DFT results

When tetragonal Fe2B (at the r²SCAN equilibrium geometry) is calculated with RPA, the cohesive energy is 4.92 eV/atom.